Simulation summary

CdSnO$_{3}$ (space group C2/m), uniaxial strain ∥ [010]: -2.4%; DFT (PBE) (remark: doubtful); harmonic average of the effective mass of holes over crystal directions 1.188 m_0
HAlO$_{2}$ (space group Pa$\bar{3}$); DFT (PBE); harmonic average of the effective mass of holes over crystal directions 1.091 m_0
InAl3P2As2 (space group Pmm2); DFT (PBE); harmonic average of the effective mass of holes over crystal directions 0.250 m_0
ordered Si$_{0.625}$Ge$_{0.375}$ (space group P$\bar{4}$3m), biaxially strained by +1.2% in the (111) plane; GFN1-xTB (tight binding) (remark: doubtful: the gap is so narrow that the bands may be inverted); harmonic average of the effective mass of holes over crystal directions 0.257 m_0
Cs$_{2}$ZnSeSO$_{6}$ (space group R$\bar{3}$m), biaxially strained by +0.5% in the (0001) plane; DFT (PBEsol) (remark: doubtful); harmonic average of the effective mass of holes over crystal directions 7.394 m_0
V2MoO8, sheet; DFT-LDA; harmonic average of the effective mass of holes over crystal directions 6.358 m_0
SrPbTi2O6 (space group P4/mmm), +1.5% biaxial strain in the (001) plane; DFT (PBEsol) (remark: doubtful); harmonic average of the effective mass of holes over crystal directions 1.645 m_0
NaSbO$_{3}$ (space group P4/mbm); DFT (PBEsol) (remark: doubtful); harmonic average of the effective mass of holes over crystal directions 1.283 m_0
AuCu3O2 (space group R-3m), at 2.5 GPa; PBE+D3(BJ) (remark: doubtful: it relaxed to a cell whose proportions differ from the given one's by over 8%); harmonic average of the effective mass of holes over crystal directions 0.413 m_0
ordered GaP$_{0.5}$As$_{0.5}$ (space group P3m1); DFT (PBE); harmonic average of the effective mass of holes over crystal directions 0.138 m_0
ordered Sn$_{0.75}$Si$_{0.25}$C (space group P$\bar{4}$3m), biaxially strained by +0.5% in the (001) plane; DFT (PBEsol); harmonic average of the effective mass of holes over crystal directions 0.499 m_0; strain energy E$_{s}$ 0.531 meV atom⁻¹; half-trace of the in-plane stress tensor (compression negative) 1.254 GPa
SrCaGaNbO$_{6}$ (space group I$\bar{4}$); DFT (r2SCAN) (remark: doubtful); harmonic average of the effective mass of holes over crystal directions 1.919 m_0